OH-terminated α-cristobalite SiO2(101) with 4.9 single Si-OH groups per nm², band of the Si-O stretch of OH bonded to Si (mixed with the bend of OH bonded to Si; motion of the slab's own bonds; the higher in wavenumber of 2 such; 5 modes per cell) at the reacting site after the step O-MoOCl3* + H → O-MoOCl2* + HCl (earlier: MoOCl4 binds at O-H and loses Cl as HCl), cell area 1.6 nm²; rev-vdW-DF2 (remark: such values missed their lab check in r2SCAN+rVV10; the product may have lower forms); harmonic freq. (intensity-weighted avg.): 945 cm⁻¹